Calculated properties

According to r2SCAN meta-GGA, Be<sub>2</sub>HfIr<sub>2</sub> [I4/mmm] has a crystallographic density D<sub>x</sub> of 14.30 g/cm³, a cohesive energy of 6.35 eV atom⁻¹ and a Fermi-level density of states of 0.28 per eV per atom.
At the optB86b-vdW level, GeISbSe<sub>2</sub> [C2/m] shows a crystallographic density D<sub>x</sub> of 5.59 g/cm³ and an energy above the lowest-energy combination of other phases of 25 meV per atom.
According to r²SCAN+rVV10, BaYCuSe3 [Cmcm] has a crystallographic density D<sub>x</sub> of 5.73 g/cm³, an energy above the lowest-energy combination of other phases of -60 meV per atom and a cohesive energy of 4.99 eV atom⁻¹.
According to r2SCAN meta-GGA, Ge [P-6m2] (non-spin-polarized) has a crystallographic density D<sub>x</sub> of 5.25 g/cm³, a cohesive energy of 3.72 eV atom⁻¹ and a Fermi-level density of states of 0.134 per eV per atom. In the lab, Ge (Fd-3m) shows a density of 5.33 g/cm³ (300 K) and a cohesive energy of 372 kJ/mol, or 3.86 eV per atom (0 K).
At the r2SCAN meta-GGA level, FeNaO<sub>6</sub>Ti<sub>2</sub> [Amm2] shows a crystallographic density D<sub>x</sub> of 3.68 g/cm³, an energy above the lowest-energy combination of other phases of 39 meV per atom and a cohesive energy of 5.91 eV atom⁻¹.
According to r²SCAN+rVV10, Cl<sub>6</sub>PdS<sub>2</sub> [P-1] has a crystallographic density D<sub>x</sub> of 2.84 g/cm³, an energy above the lowest-energy combination of other phases of 4 meV per atom and a cohesive energy of 2.52 eV atom⁻¹.
According to r2SCAN meta-GGA, CaCu<sub>4</sub>Ge<sub>2</sub> [I4/mcm] has a crystallographic density D<sub>x</sub> of 6.75 g/cm³, an energy above the lowest-energy combination of other phases of 68 meV per atom, a cohesive energy of 3.86 eV atom⁻¹ and a Fermi-level density of states of 0.27 per eV per atom.
According to r²SCAN+U, MnCrGeO6 [Amm2] has a crystallographic density D<sub>x</sub> of 5.43 g/cm³, an energy above the lowest-energy combination of other phases of 13 meV per atom and a Fermi-level density of states of 0.12 per eV per atom.
According to r2SCAN meta-GGA, F<sub>6</sub>Li<sub>2</sub>Te [P31m] has a crystallographic density D<sub>x</sub> of 4.15 g/cm³, an energy above the lowest-energy combination of other phases of 51 meV per atom and a cohesive energy of 3.81 eV atom⁻¹.
According to PBE+U, CuF<sub>6</sub>K<sub>2</sub>Mn [P4/mbm] has a crystallographic density D<sub>x</sub> of 3.47 g/cm³.
According to r2SCAN meta-GGA, BaBiCs [P4/nmm] has a crystallographic density D<sub>x</sub> of 4.76 g/cm³, an energy above the lowest-energy combination of other phases of 32 meV per atom and a cohesive energy of 2.56 eV atom⁻¹.
At the r2SCAN meta-GGA level, KSn<sub>2</sub>Te<sub>3</sub> [P-3m1] shows a crystallographic density D<sub>x</sub> of 5.34 g/cm³, an energy above the lowest-energy combination of other phases of 30 meV per atom, a cohesive energy of 2.89 eV atom⁻¹ and a Fermi-level density of states of 0.65 per eV per atom.